Calculated properties

diamond cubic Si (space group Fd-3m), Au on Si's site next to Ge on Si's site, net spin 2 μB at charge +1 and 3 μB at charge 0 by HSE06 + one-dimensional multiphonon theory (remark: the spin is unsure; from an extrapolated curve; such values missed their lab check badly, and real capture can be far faster) => direct multiphonon hole capture cross-section at 300 K, charge state 0 4.9e-15 cm², direct multiphonon hole capture cross-section at 150 K, charge state 0 2.6e-15 cm², direct multiphonon hole capture cross-section at 450 K, charge state 0 6.3e-15 cm², hole trapping coefficient at 300 K via direct multiphonon emission, trap charge state 0 prior to capture 7.6e-08 cm³/s, thermal activation energy of σp near 300 K, hole capture by the defect in charge state 0 0.02 eV
F substituting for Se in an isolated 2H-WSe2 monolayer biaxially stretched by 4% by r²SCAN+rVV10 + spin-orbit coupling (remark: such values missed their lab check) => charge-state transition level (+1/0) referenced to the VBM 0.28 eV, charge-state transition level (+1/0) under the CBM 0.68 eV, vacuum-aligned ε(+1/0) -4.98 eV
product complex for the gas-phase ligand-exchange reaction RuHF4 + SiH4 → RuH2F3 + SiH3F, quartet by ωB97X-V => net Hirshfeld charge on the first reactant moiety -0.23 e, fragment spin population of reactant 1 2.76
V_O–Cl complex near the o-Hf0.5Zr0.5O2(100)/a-Al2O3 interface, 0.7 Å into the amorphous Al2O3 from interface 1 by r2SCAN (remark: one site in one model; shallow levels aren't counted) => stable charge across the gap of orthorhombic Hf0.5Zr0.5O2 1 e
amorphous InGaZnO_x (In/Ga/Zn molar ratio 3/1/1), Zn atom (bonded to 3 O; to 4 O without the defect; 2.48 Å from the defect) at an O vacancy (charge 0; the missing O was bonded to 3 In and 1 Zn; nearest metals In at 2.0 Å, In at 2.1 Å, Zn at 2.5 Å, In at 2.7 Å and Zn at 2.9 Å) by HSE06 on r²SCAN geometries (remark: such values missed their lab check; a learned potential made the glass; it may ionize in a larger cell) => ⁶⁷Zn quadrupolar coupling constant C_Q 42.6 MHz
*SiClI → *SiCl + *I on the Si/Ti-terminated Ti5Si3(0001) facet by optB88-vdW//rev-vdW-DF2 (remark: the same calculation in rev-vdW-DF2 missed its lab check; the program warned about an electronic state; further bonds break past the saddle) => forward activation barrier from the adsorbed reactant 0.96 eV
the transition state in the aqueous cleavage of the W-O bond of WO2(OH)-OWO2OH (a cluster model of WO3) by water, 4 further explicit waters, in pure water, hydrolysis; at this point: W-O breaks by B3LYP-D4/C-PCM => W–O_LG distance (LG: leaving group) 3.159 angstrom, magnitude of the unstable-mode frequency 49 cm-1
zinc blende GeSi, point defect Zn_Si, an ordered alloy, charge -1, spin 1/2, about Cs symmetry, nucleus: Zn with 4 Ge at 2.38 to 2.50 Å, part of the defect, 2.5 Å from the atom with the most spin by r²SCAN on HSE06 geometries (remark: probably depends on the cell's size) => CQ(⁶⁷Zn) 21.7 MHz, net spin within the atom's Voronoi cell 0.075 electrons
orthorhombic Hf0.5Zr0.5O2(100) slab supported on non-crystalline SiO2, O atom (bonded to 1 Si at 1.61 Å and 1 Hf at 2.15 Å with an angle of 125°; 6.3 Å from the defect's centre; 0.7 Å into the amorphous SiO2 from the interface) at interstitial H (charge -1; 0.4 Å into the amorphous SiO2 from the interface) in a stack by HSE06 ΔSCF (remark: atoms' shifts narrowly missed their lab check; one small model of the interface; the alloy is an ordered stand-in; includes this model's interface dipole) => O 1s core-level binding energy shift, referenced to the mean line inside orthorhombic Hf0.5Zr0.5O2 without the defect -0.52 eV
single Cu adatom at a close-packed step on Cu(100) with 50% Ru in the edge row, at every other site by r²SCAN+rVV10 (remark: this method missed its lab check on barriers; the added element's arrangement is assumed) => ES barrier for descent by hopping, E_saddle(step) − E_saddle(terrace) 0.059 eV
IrH(CO)4* → IrH(CO)3* + CO* on NH/Ir(111) (NH precoverage = 5.8 nm⁻²), 1.03 nm² cell by harmonic transition-state theory on r²SCAN+rVV10//rev-vdW-DF2 (remark: the same calculation in rev-vdW-DF2 missed its lab check on clean surfaces' barriers; the layer rearranges into a higher form than its reference, and a lower one may exist; an adsorbed state may be short-lived; an earlier saddle may be higher; may be too fast, as any rise to the separated fragments isn't counted) => log₁₀ of the forward rate constant kf (s⁻¹) at 200 °C 10.6, log₁₀ of the forward rate constant kf (s⁻¹) at 300 °C 11.0, log₁₀ of the forward rate constant kf (s⁻¹) at 400 °C 11.3
gaseous Co(NH2)(iPr-amd), name: amido(N,N'-diisopropylacetamidinato)cobalt by r²SCAN-D4//ωB97X-D3(BJ) (remark: not checked against measurements; a ground state's spin is unsure) => AIE 6.74 eV